Simulation summary

At the r2SCAN+rVV10 level, orthorhombic calcium scandate in Pnma shows a bulk modulus of 161 GPa.
According to r2SCAN, HfTi4N4 in C2/c has a bulk modulus of 236 GPa.
According to r2SCAN, orthorhombic TlNdO3 in Ibca has a bulk modulus of 121 GPa.
In the lab, Au (fcc, Fm-3m) shows a bulk modulus of 180 GPa. At the r2SCAN+rVV10 level, cubic gold in P4132 shows a bulk modulus of 151 GPa.
According to r2SCAN+rVV10, monoclinic Rh2SnTe in P21/m has a bulk modulus of 142 GPa.
At the r2SCAN level, rhombohedral ScRhZrRuTe2 in R3m shows a bulk modulus of 134 GPa.
At the r2SCAN level, tetragonal CaNi3Zn8 in I41/amd shows a bulk modulus of 100 GPa.
At the r2SCAN level, trigonal CsTa6C3Se6 in P-31m shows a bulk modulus of 52 GPa.